r²SCAN+D3(BJ) gives neutral Hf on the Te site (site 2 of 3) in monoclinic ordered HfS0.5Te1.5 (C2/m) (36-atom supercell, referenced to the pure elements) a formation energy of 4.26 eV.
DFT (LDA) predicts that the neutral I vacancy in orthorhombic CoTeI (Pmmn) (24-atom supercell, referenced to the pure elements) (remark: doubtful: it includes the strain energy of another functional's geometry) has a formation energy of 3.05 eV.
SevenNet-l3i5 (machine-learned potential) gives the neutral Sb vacancy (site 1 of 3) in triclinic In5SnSb3Te (P1) (30-atom supercell, referenced to the pure elements) a formation energy of 1.28 eV.
HSE06+D3(BJ) predicts that the neutral S vacancy (site 2 of 4) in trigonal Hf3NbS8 (P-3m1) (36-atom supercell, referenced to the pure elements) (remark: doubtful: it includes the strain energy of another functional's geometry) has a formation energy of 1.94 eV.